{"compound": "reaction RhH(CO)4(g) + 4 O3(g) → Rh(s) + 4 CO2(g) + 1/2 H2(g) + 4 O2(g)", "method": "optB88-vdW//rev-vdW-DF2", "remark": "this method missed its lab check, putting depositions too far uphill", "electronic energy change of the reaction, ΔE [eV]": -15.87, "reaction free energy at 200 °C with each gas at 1 bar [eV]": -17.62, "reaction free energy at 300 °C with each gas at 1 bar [eV]": -18.01, "reaction free energy at 400 °C with each gas at 1 bar [eV]": -18.39}
{"compound": "reaction Ir(acac)(CO)2(g) + 12 O3(g) → Ir(s) + 7 CO2(g) + 3/2 H2(g) + 12 O2(g) + 2 H2O(g)", "system": "acac: acetylacetonate", "method": "rev-vdW-DF2", "remark": "this method missed its lab check, putting depositions too far uphill", "electronic energy change of the reaction, ΔE [eV]": -40.71, "reaction free energy at 200 °C with each gas at 1 bar [eV]": -46.99, "reaction free energy at 300 °C with each gas at 1 bar [eV]": -48.27, "reaction free energy at 400 °C with each gas at 1 bar [eV]": -49.53}
{"compound": "reaction 2 RuCl4(g) + 7/2 Si2H6(g) → Ru2Si3(s) + 4 SiCl2(g) + 21/2 H2(g)", "method": "RPBE//rev-vdW-DF2", "remark": "this method missed its lab check, putting depositions too far uphill", "electronic energy change of the reaction, ΔE [eV]": -7.19, "reaction free energy at 200 °C with each gas at 1 bar [eV]": -12.50, "reaction free energy at 300 °C with each gas at 1 bar [eV]": -13.49, "reaction free energy at 400 °C with each gas at 1 bar [eV]": -14.49}
{"compound": "the reaction RuCl4(g) → Ru(s) + 2 Cl2(g)", "method": "RPBE//rev-vdW-DF2", "remark": "this method missed its lab check, putting depositions too far uphill", "electronic energy change of the reaction, ΔE [eV]": 1.89, "reaction free energy at 200 °C with each gas at 1 bar [eV]": 1.38, "reaction free energy at 300 °C with each gas at 1 bar [eV]": 1.28, "reaction free energy at 400 °C with each gas at 1 bar [eV]": 1.18}